We ran HSE06 ΔSCF on r2SCAN+rVV10 geometries on a surface Hf atom (bonded to 3 O and 4 F, and to O of the adsorbate; 2.1 Å below the adsorbate-free surface's top heavy atom) beside intact adsorbed CoCp(CO)2 on fluorinated ($\bar{1}$11) surface of monoclinic HfO$_2$ with 18.3 F atoms per nm² (surface coverage 0.76 nm⁻²) (remark: its lab check passed, but had no case like this; the surface is metastable, as it has a lower form; a bond of the surface opens; less sure, as electrons probably drifted into a level that the hole pulls down; less sure for a transition metal in a compound) and found that its E$_B$(Hf 4f7/2) − E$_B$(substrate Hf 4f7/2) is 0.75 eV.